1. aminated (001) surface of monoclinic HfO₂ with 3.8 bridging NH₂ and 3.8 bridging OH groups per nm², O atom (in HO2; bonded to H and O; donating an H bond to O) of reacted O3 (split into HO2 (with H from the slab, on Hf) and H2NO (with NH2 from the slab, with no bond to the surface)), surface coverage 0.95 nm⁻²: r2SCAN ΔSCF on r2SCAN+rVV10 geometries (remark: not checked against measurements; the surface is metastable, as it has a lower form; other products may be lower) initial-state part of the O 1s shift (relative to O bonded to 2 O in gaseous O3) -7.26 eV
2. α-cristobalite SiO2(101) with 4.9 single silanols per nm², band of the symmetric C-H stretch of CH3 bonded to Si (3 modes per cell) at the reacting site before the step O-SiMe3* + HfCl4 → O-HfCl3* + SiMe3Cl (earlier: SiMe3(NMe2) binds at O-H and loses NMe2 as HNMe2), 1.6 nm² cell: r2SCAN+rVV10 (remark: not checked against measurements) out-of-plane IR intensity per cell 2.1 km/mol